Simulation summary

| Crystal | Symmetry | System | Theory | Volume [Å³ per atom] |
|---|---|---|---|---|
| LaNbO6Sr2 | P4/mmm | - | DFT (LDA) | 15.4 |
| Si3Ge3N8 | P-6 | - | DFT-PBEsol | 11.4 |
| MgCdSn2As4 | I-4 | - | PET-OMat-S+D3(BJ) (machine-learned potential) | 27.9 |
| CeCu9Mg2 | P6_3/mmc | under biaxial strain of -2% in the (11-20) plane | DFT (LDA) | 13.3 |
| CuNi2AgAl4 | P4/mmm | - | DFT (LDA) | 12.6 |
| C2GeMn6Zn | P4/mmm | uniaxial strain ∥ [001]: +0.5% | SevenNet-l3i5 (machine-learned potential) | 11.3 |
| Ba2HfZrO6 | Fm-3m | at 6 GPa | DFT-PBE | 14.5 |
| NbO5Ta | Pm | uniaxial strain ∥ [001]: +3% | MACE-MPA-0 (machine-learned potential) | 14.4 |
| Ge6Mn6Nd | P6/mmm | - | DFT-PBE | 14.9 |
| Mn2FeO3 | P2/m | -1.5% biaxial strain in the (001) plane | MACE-MPA-0 (machine-learned potential) | 11.3 |
| Na2ZnV2O7 | P-421m | - | PBE+U | 15.3 |
| GeSiO4 | Cmmm | - | RPBE | 9.1 |
| CdMn3Se4 | P3m1 | - | DFT-PBE | 26.9 |
| AgAl2SbSn2 | P-6m2 | - | DFT-PBEsol | 22.0 |
| Cu4Mg3O7 | R3m | - | DFT-PBE | 11.9 |
| CuFGeP | P4/mmm | - | DFT-r2SCAN | 14.6 |